Calculated properties

r2SCAN+rVV10 run on a 3-atom Zn cluster on W(110), unreacted with the surface (remark: this method missed its lab check) finished: energy of the heaped or upright form less the flat-lying form = 1.40 eV
r2SCAN+rVV10 run on Cu5 cluster adsorbed on monolayer MoS2, unreacted with the surface (remark: this method missed its lab check) finished: energy of the heaped or upright form less the flat-lying form = -0.02 eV
RPBE run on Pt_6 cluster on bare TaN(100) with a distorted cubic structure of the substrate, unreacted with the surface (remark: the same calculation in r2SCAN+rVV10 missed its lab check; the thin slab's layers came apart, and that gain counts as binding; a soft, vacancy-free slab, unlike the real crystal) finished: energy of the heaped or upright form less the flat-lying form = 1.14 eV
r2SCAN+rVV10 run on Cu4/Ti(0001), unreacted with the surface (remark: this method missed its lab check; the slab's magnetism may be an artefact) finished: energy of the heaped or upright form less the flat-lying form = 1.22 eV
r2SCAN+rVV10 run on 4-atom indium nucleus on the clean MgO(100) surface, unreacted with the surface (remark: this method missed its lab check) finished: energy of the heaped or upright form less the flat-lying form = 1.09 eV
r2SCAN+rVV10 run on 5-atom iridium cluster supported on the bare (10-10) surface of wurtzite ZnO, unreacted with the surface (remark: this method missed its lab check; a larger cell may hold a lower, longer shape; rests on an intact structure that is metastable against reacting with the surface; the flat form isn't level) finished: energy of the heaped or upright form less the flat-lying form = 0.27 eV
r2SCAN+rVV10 run on Au_4 on clean β-Mo2N(001), unreacted with the surface (remark: this method missed its lab check; the slab's magnetism may be an artefact) finished: energy of the heaped or upright form less the flat-lying form = 1.70 eV
rev-vdW-DF2 run on Cu_2 on clean Si(100)-p(2×2) with buckled dimers, unreacted with the surface (remark: the same calculation in r2SCAN+rVV10 missed its lab check; may include a change of the surface itself; an atom lies within the surface) finished: energy of the heaped or upright form less the flat-lying form = 0.38 eV
PBEsol run on a 5-atom W cluster on Ta(110), unreacted with the surface (remark: the same calculation in r2SCAN+rVV10 missed its lab check) finished: energy of the heaped or upright form less the flat-lying form = 1.43 eV
PBEsol run on cluster of 6 Ru atoms on the bare monoclinic ZrO2(-111) surface, unreacted with the surface (remark: the same calculation in r2SCAN+rVV10 missed its lab check; the flat form isn't level) finished: energy of the heaped or upright form less the flat-lying form = -1.99 eV
PBEsol run on Cu5 cluster adsorbed on monolayer MoTe2, unreacted with the surface (remark: the same calculation in r2SCAN+rVV10 missed its lab check; the program warned about an electronic state) finished: energy of the heaped or upright form less the flat-lying form = -0.01 eV
PBEsol run on 6-atom platinum nucleus on the clean TiN(100) surface, unreacted with the surface (remark: the same calculation in r2SCAN+rVV10 missed its lab check; a larger cell may hold a lower, longer shape) finished: energy of the heaped or upright form less the flat-lying form = -0.89 eV
rev-vdW-DF2 run on a 3-atom Re cluster on bare α-Al2O3(0001), unreacted with the surface (remark: the same calculation in r2SCAN+rVV10 missed its lab check) finished: energy of the heaped or upright form less the flat-lying form = 0.06 eV
r2SCAN+rVV10 run on a 6-atom W cluster on bare TaC(100), unreacted with the surface (remark: this method missed its lab check; a larger cell may hold a lower, longer shape) finished: energy of the heaped or upright form less the flat-lying form = 0.63 eV
r2SCAN+rVV10 run on a 4-atom W cluster on Ir(111), unreacted with the surface (remark: this method missed its lab check) finished: energy of the heaped or upright form less the flat-lying form = 1.05 eV
rev-vdW-DF2 run on 5-atom Mn cluster supported on α-cristobalite SiO2(101) with a single-silanol density of 4.9 nm⁻², unreacted with the surface (remark: the same calculation in r2SCAN+rVV10 missed its lab check; rests on an intact structure that is metastable against reacting with the surface; its magnetic state differs between methods; the flat form isn't level) finished: energy of the heaped or upright form less the flat-lying form = -1.05 eV